First-principles data

Zr<sub>2</sub>Nb<sub>2</sub>CN<sub>3</sub>(11-20) slab in R3m, 7.9 Å thick film
functional: r2SCAN+D3(BJ)-ATM
density of states within about 0.2 eV of the Fermi level: 0.388 states/eV per atom

BaMnP(1 0 0) slab in P4/nmm, 3.8 Å thick film
functional: PBEsol
density of states within about 0.2 eV of the Fermi level: 0.873 states/eV per atom
largest spin moment on one atom: 2.256 μB

MgPd<sub>6</sub>Ga<sub>8</sub>, thin (10-11)-oriented layer, with a thickness of about 12 Å, orientation given in the ordered crystal's own axes
functional: PBEsol
density of states within about 0.2 eV of the Fermi level: 0.305 states/eV per atom

LaCoGeN in P4/nmm, (100) surface, 7.6 Å film
functional: PBEsol
density of states within about 0.2 eV of the Fermi level: 0.508 states/eV per atom

Fe<sub>6</sub>SiGe<sub>2</sub>(10-10) slab in P-62m, 16.7 Å thick film
functional: HSE06
density of states within about 0.2 eV of the Fermi level: 0.351 states/eV per atom
spin polarisation near the Fermi level: -28.21 %
largest spin moment on one atom: 3.036 μB

Ti<sub>4</sub>Ir<sub>3</sub>(10-10) slab in P6<sub>3</sub>/m, 12.9 Å thick film
functional: r2SCAN+SOC
density of states within about 0.2 eV of the Fermi level: 0.694 states/eV per atom

Hf<sub>2</sub>MoSi<sub>2</sub>(1 0 0) slab in P4/mbm, 13.2 Å thick film
functional: TM
density of states within about 0.2 eV of the Fermi level: 0.649 states/eV per atom

Zr<sub>2</sub>TiRh<sub>3</sub>(0 0 1) slab in Immm, 21.9 Å thick film
functional: r2SCAN
density of states within about 0.2 eV of the Fermi level: 0.476 states/eV per atom

MgScCu<sub>2</sub>, thin (10-10)-oriented layer, with a thickness of about 11 Å, orientation given in the ordered crystal's own axes
functional: SCAN+rVV10
density of states within about 0.2 eV of the Fermi level: 0.665 states/eV per atom

BaLa2Zn3 in P4/mmm, (110) surface, 5.3 Å film
functional: HSE06
remark: doubtful
density of states within about 0.2 eV of the Fermi level: 0.885 states/eV per atom

VCo<sub>2</sub>NiSi<sub>5</sub>(11-20) slab in P3m1, 7.5 Å thick film
functional: BEEF-vdW
density of states within about 0.2 eV of the Fermi level: 0.506 states/eV per atom

BaIr2As2 in I4/mmm, (100) surface, 8.1 Å film
functional: r2SCAN
density of states within about 0.2 eV of the Fermi level: 0.308 states/eV per atom

TiVC(1 1 0) slab in I-42d, 4.8 Å thick film
functional: PBEsol
density of states within about 0.2 eV of the Fermi level: 1.142 states/eV per atom

Ca<sub>5</sub>Ag<sub>4</sub>Zn, thin (101)-oriented layer, slab thickness ca. 7 Å, Miller indices {510} referred to the underlying cubic lattice
functional: rev-vdW-DF2
density of states within about 0.2 eV of the Fermi level: 0.609 states/eV per atom

Au<sub>4</sub>Sn<sub>2</sub>Bi<sub>3</sub> in C2/m
functional: MS-B86bl
density of states within about 0.2 eV of the Fermi level: 0.470 states/eV per atom

YCoSn(1 0 0) slab in Pnma, 10.8 Å thick film
functional: LDA
density of states within about 0.2 eV of the Fermi level: 0.788 states/eV per atom